Computed values

Q: What does r²SCAN give for K2EuO3 [C2/c]?
A: The magnetization is 0.56 T.

Task: estimate the r2SCAN+U+rVV10 result for Ti3SeBr7 [P3, no. 143].
Answer: magnetization 0.12 T